Calculated properties

- monoclinic Zn3SbI3 in Pm, arsenic incorporated on the antimony sublattice, sublattice concentration 1/4: r²SCAN+SOC (remark: doubtful: it includes the strain energy of another functional's geometry) substitution energy E_sub -0.50 eV
- orthorhombic ZrMnCuS4 in Imma, tellurium incorporated on the sulfur sublattice (next to 1 Cu, 1 Mn and 2 Zr), sublattice concentration 1/16: LDA (remark: doubtful: it includes the strain energy of another functional's geometry) substitution energy E_sub 1.72 eV
- hexagonal GaMg2 in P63/mmc, indium incorporated on the magnesium sublattice, sublattice concentration 1/36: MS0 (remark: doubtful: it includes the strain energy of another functional's geometry) substitution energy E_sub -0.22 eV
- Hf3PTe3 in P21/m, I substituting for Te (4-fold site), 1 in 12: HSE06 substitution energy E_sub 0.43 eV
- trigonal Mo2Ti2CN3 in P3m1, niobium incorporated on the titanium sublattice (next to 3 C and 3 N), sublattice concentration 1/8: PBEsol substitution energy E_sub 0.98 eV
- tetragonal ZrSc2Mg in P4/mmm, titanium incorporated on the zirconium sublattice, sublattice concentration 1/8: r²SCAN+SOC (remark: doubtful: it includes the strain energy of another functional's geometry) substitution energy E_sub 0.32 eV
- monoclinic InCu in C2/m, germanium incorporated on the indium sublattice (next to 6 Cu and 6 In), sublattice concentration 1/15: r2SCAN substitution energy E_sub 0.49 eV
- D022 niobium trialuminide in I4/mmm, lead incorporated on the niobium sublattice, sublattice concentration 1/9: r2SCAN substitution energy E_sub 5.54 eV
- CaMgAgGa in F-43m, Cd substituting for Ag, 1 in 8: PET-OMat-S (machine-learned potential) substitution energy E_sub 0.04 eV
- orthorhombic ZnTe (zinc telluride) in Pmmn, indium incorporated on the zinc sublattice (site 1 of 2), sublattice concentration 1/12: MACE-MPA-0+D3(BJ) (machine-learned potential) (remark: doubtful: it relaxed to a cell whose proportions differ from the given one's by over 8%) substitution energy E_sub 0.18 eV
- Rh2Pt9Au in P4/mmm, Ag substituting for Rh, 1 in 4: r2SCAN substitution energy E_sub 0.06 eV
- monoclinic IrLa4O7 in C2/m, barium incorporated on the lanthanum sublattice (8-fold site), sublattice concentration 1/12: HSE06 substitution energy E_sub 3.30 eV
- kesterite-type ZnCu2GeTe4, titanium incorporated on the copper sublattice (site 2 of 2), sublattice concentration 1/8: PET-OMat-S (machine-learned potential) substitution energy E_sub -0.10 eV
- TaVMoRu in P4mm, Re substituting for Mo, 1 in 8: PET-OMat-S (machine-learned potential) substitution energy E_sub -0.36 eV
- A15 PtNb3, ruthenium incorporated on the niobium sublattice, sublattice concentration 1/24: r²SCAN+SOC (remark: doubtful: it includes the strain energy of another functional's geometry) substitution energy E_sub 0.06 eV
- chalcopyrite copper gallium telluride, magnesium incorporated on the copper sublattice, +2% (001) epitaxial strain, dopant fraction 1/8: r2SCAN substitution energy E_sub -0.42 eV